Calculated properties

* Ge3N4 (space group P31c, No. 159), neutral N interstitial, cell size N_atoms = 28: r²SCAN+rVV10 calculated largest eigenvalue gap in the neighborhood of the Fermi level 1.165 eV, calculated gap between the highest occupied and lowest unoccupied levels 1.165 eV
* Ni4HfAs2(001) slab (space group P42/mnm, No. 136), 7.5 Å thin film: revPBE workfunction 4.27 eV
* Al4PAs2Sb (space group P3m1), (11-20) surface, 10.2 Å film: PBE0@PBE calculated band gap 2.33 eV
* ordered Sn0.5Si0.5SSe (space group P1, No. 1): PBEsol+D3 (remark: doubtful) average electron effective mass 0.36 m0
* TiFe2BaO6 (space group R3, No. 146), Ta at the Ti position, substitution level 1/4: PBE total spin moment m_s of the cell 0.994 μ_B, largest local magnetic moment (spin contribution) 3.691 μ_B
* HfSiC2 (space group P3m1, No. 156), P at the C position (next to 1 Hf and 3 Si), substitution level 1/18: PBEsol substitutional energy -0.98 eV
* GaInCdO4 (space group Imma, No. 74): PBE cell volume per atom 13.2 Å³/atom
* fluorite-type Sn2Pt(111) slab, 14.9 Å thin film: AM05 workfunction 4.06 eV
* TiHf2WO8 (space group C222, No. 21): PBEsol magnetic moment per atom 0.13 μB per atom
* ordered Sn0.4Ge0.6 (space group Cm, No. 8), Al at the Ge position (site 6 of 6), substitution level 1/18: PBEsol density of states within about 0.4 eV of the Fermi energy 0.130 states/eV per atom
* Ga2GeSiO7 (space group Cm): HSE06@PBE calculated E_g^dir 4.924 eV
* InAlN2 (space group P3m1): B3PW91 calculated band gap 2.45 eV; vs measured: Al0.5In0.5N (alloy, wurtzite, P63mc): optical gap 2.56 eV (film, sputtered on sapphire, degenerate n-type 10^20-10^21 cm-3, Burstein-Moss shifted)
* ordered Ga0.5Al0.5Sb(11-20) slab (space group R3m, No. 160), 8.8 Å thin film: PBE mean NN distance 2.682 Å, film thickness (nucleus to nucleus) 7.221 Å, shortest nearest-neighbor distance 2.668 Å
* Cr2Nb2CN (space group P4mm, No. 99): PET-OMat-S (machine-learned potential) E_form -0.50 eV atom⁻¹
* Ru2Rh(0001) slab (space group P-3m1, No. 164), 13.2 Å thin film: LDA workfunction 5.37 eV
* TaTe2 (space group P63/mmc, No. 194), 2D slab, 3L: LDA (VWN) density of states within about 0.2 eV of the Fermi energy 0.843 states/eV per atom